- Ag2ZrF6 in P42/mnm: r2SCAN shifted to the HSE06 gap onset of direct absorption at 1 per μm 5.11 eV, calculated onset above band gap 0.72 eV, onset of direct absorption at 10 per μm 6.29 eV, direct absorption at 589 nm 0.00 per μm, efficiency of an ideal solar cell 0.5 μm thick by direct absorption 0.0 %